{"compound": "Ti6C3O4", "space_group": "C2/m, #12", "system": "wavelength: 633, thickness: 10", "method": "r²SCAN+rVV10, from the optical spectrum", "intraband plasma frequency [eV]": 4.45}
{"compound": "K2PdH4", "space_group": "I4/mmm, #139", "method": "rev-vdW-DF2", "mean atomic volume [A^3/atom]": 18.2}
{"compound": "ThIn3", "space_group": "Pm-3m", "method": "PBEsol with the coupling to phonons", "linear specific heat coefficient [mJ/(mol K²)]": 6.41}
{"compound": "Tl2HgGeS4", "space_group": "I-42m, #121", "method": "r²SCAN", "formation energy from the elements [eV/atom]": -0.42}
{"compound": "La2ZnSnO6", "space_group": "P21/c", "method": "r²SCAN", "volumetric mass density [g/cc]": 7.05, "ΔE vs. competing phases [meV per atom]": 19, "cohesion energy [eV/atom]": 5.74}
{"compound": "Y4Ge2Sb", "space_group": "I-42d, #122", "method": "r²SCAN", "electron velocity at the Fermi level [10⁵ m/s]": 1.92}
{"compound": "CoIrSb2", "space_group": "P-3m1, #164", "system": "element: Sb", "method": "a learned potential, harmonic, on a structure that the potential relaxed and DFT didn't", "lowest zone-center optical phonon frequency (MLIP, imaginary shown as negative) [cm-1]": 113, "highest zone-centre mode wavenumber from an ML force field neglecting LO/TO splitting [cm-1]": 253, "phonon ω_min over cell-doubling q (ML potential, < 0 if imaginary) [cm-1]": 57, "largest imaginary phonon frequency from a machine-learning potential (given as negative, 0 if none) [cm-1]": 0, "highest phonon wavenumber calculated with a machine-learning force field [cm-1]": 260, "mean phonon frequency ⟨ω⟩ (MLIP) [cm-1]": 148}
{"compound": "YAgO2", "space_group": "R-3m, #166", "method": "HSE06", "static dielectric constant κ": 9.6}
{"compound": "HgSi6O12", "space_group": "R-3, #148", "method": "r²SCAN", "computed electronic band gap [eV]": 5.32}
{"compound": "Lu2Y3Si3", "space_group": "P6_3/mcm, #193", "method": "r²SCAN", "vF (rms) [10⁵ m/s]": 2.66}
{"compound": "half-Heusler TiRhSb", "space_group": "F-43m, #216", "method": "r²SCAN", "mean atomic volume [A^3/atom]": 19.0}
{"compound": "InGaS", "space_group": "P-3m1, #164", "method": "r²SCAN+rVV10", "volumetric mass density [g/cc]": 5.13, "ΔE vs. competing phases [meV per atom]": 128, "cohesion energy [eV/atom]": 3.31, "Fermi-level density of states [per eV per atom]": 0.25}
{"compound": "Sr2PdTiO6", "space_group": "P-62c", "method": "r²SCAN", "mean atomic volume [A^3/atom]": 12.3}
{"compound": "MoNiP2", "space_group": "P6_3/mmc, #194", "method": "PBEsol, quasi-harmonic to first order", "orientationally averaged linear TEC α at T = 300 K (GGA-PBEsol) [ppm/K]": 7.3, "mean linear CTE (300–1000 K, PBEsol) [ppm/K]": 8.2, "thermodynamic Gruneisen parameter γth from PBEsol at T = 300 K": 1.64, "PBEsol thermal pressure coefficient at 300 K [MPa/K]": 4.48}
{"compound": "BaCrS2", "space_group": "P4/nmm, #129", "method": "r²SCAN", "remark": "the magnetic order is undecided", "maximum on-site magnetic moment [μ_B]": 3.31, "magnetization [T]": 0.00, "absolute spin polarisation at the Fermi level [%]": 0.0, "FM stabilisation energy against the most favourable competing order [meV per magnetic atom]": -4}
{"compound": "Ca2ThAs2Br2", "space_group": "R-3m, #166", "method": "r²SCAN+rVV10", "net magnetic moment μ [μ_B/atom]": 0.00}
{"compound": "Pd2Te4Se3", "space_group": "R3, #146", "method": "r²SCAN+rVV10", "solar absorptivity of a planar surface [%]": 22, "plasmonic figure of merit −ε′/ε″ at 633 nm": 1.09, "optical reflectivity at a wavelength of 633 nm [%]": 78, "light transmittance τv of a layer of thickness 10 nm under daylight illumination [%]": 20, "polarization-dependent reflectance difference (633 nm) [points]": 3, "average interband ε2 from 800 to 2500 nm": 82.1}
{"compound": "BaCd2I6", "space_group": "Pmmn, #59", "method": "r²SCAN+rVV10", "mean atomic volume [A^3/atom]": 42.7}
{"compound": "NaLiMnSe2", "space_group": "P3m1", "method": "r²SCAN", "volumetric mass density [g/cc]": 3.71, "ΔE vs. competing phases [meV per atom]": -16, "cohesion energy [eV/atom]": 3.42}
{"compound": "Li2Be(CN2)2", "space_group": "P4_2/nnm, #134", "method": "HSE06", "computed direct band gap [eV]": 5.49, "volumetric mass density [g/cc]": 1.58}
{"compound": "Cd2AsI", "space_group": "I-42d, #122", "method": "r²SCAN+rVV10", "mh* along the heaviest direction [m_e]": 0.95, "separation ΔE between the top valence band and the next lower band at the hole band edge [eV]": 0.35, "minimum energy separation to the next conduction band for states near the CBM [eV]": 1.60, "smallest energy separation to the next band among states near the valence band maximum [eV]": 0.00, "average effective mass of the heavier carrier [m_e]": 0.70}
{"compound": "AcCrS3", "space_group": "Imma, #74", "method": "HSE06", "computed direct band gap [eV]": 1.48}
{"compound": "KMgBO3", "space_group": "P2_13, #198", "method": "r²SCAN, quasi-harmonic to first order", "r²SCAN orientation-averaged coefficient of linear thermal expansion at 300 K [ppm/K]": 17.1, "r2SCAN average linear TEC in the range 300–1000 K [ppm/K]": 19.0, "mode-averaged Grüneisen parameter at 300 K calculated with the r²SCAN functional": 1.41, "thermal pressure coefficient αK_T at 300 K calculated with r²SCAN [MPa/K]": 3.04}
{"compound": "elpasolite K2NaInF6", "method": "HSE06", "computed direct band gap [eV]": 7.66, "volumetric mass density [g/cc]": 3.42, "ΔE vs. competing phases [meV per atom]": 11}
{"compound": "Cs3H(SH)2", "space_group": "C2/m, #12", "method": "r²SCAN", "net magnetic moment μ [μ_B/atom]": 0.00}
{"compound": "Ga2TaN2", "space_group": "P6_3/mmc, #194", "method": "r²SCAN+rVV10", "formation energy from the elements [eV/atom]": -0.50}
{"compound": "Cs2Cd3Te4", "space_group": "Ibam, #72", "method": "r²SCAN", "computed electronic band gap [eV]": 2.18, "experiment": "band gap 2.45 eV (direct)"}
{"compound": "SrPd2As2", "space_group": "I4/mmm", "method": "r²SCAN", "optical transmission window width above the lowest-energy plasmon [eV]": 0.00, "spectral width of the hyperbolic region [eV]": 0.00, "C* (CIE L*C*h)": 6, "color coordinate L*": 74, "a* value": 6, "b* (yellowness/blueness)": 1}
{"compound": "LiBiOBr2", "space_group": "P4/nmm", "method": "rev-vdW-DF2", "formation energy from the elements [eV/atom]": -1.33}
{"compound": "Mo3ZnGa2B3", "space_group": "Cmcm, #63", "method": "r²SCAN", "shear modulus [GPa]": 127.5, "Young's modulus [GPa]": 321}
{"compound": "LaAcO2Te", "space_group": "Cmcm, #63", "method": "DD-r²SCANH with spin-orbit coupling", "computed electronic band gap [eV]": 3.21}
{"compound": "Ba3HfS5", "space_group": "P4/mmm, #123", "method": "r²SCAN+rVV10 with independent particles and HSE06's gap, where absorption reaches 1 per μm", "remark": "by direct transitions alone, 0.37 eV above the indirect gap", "photon energy at α = 1 × 10⁴ cm⁻¹ [eV]": 1.93}